Simulation summary

Calculations on a neutral Zr monovacancy (V_Zr) in Zr7WB16 (space group #191) with r²SCAN yield an energy to create a vacancy of the most electropositive constituent of 3.85 eV and a M_tot(with vacancy) − M_tot(pristine) of 0.00 μ_B.
Calculations on a neutral Ca monovacancy (V_Ca) in CaPt5 (space group #191) with r²SCAN yield an energy to create a vacancy of the most electropositive constituent of 5.15 eV and a M_tot(with vacancy) − M_tot(pristine) of 0.00 μ_B.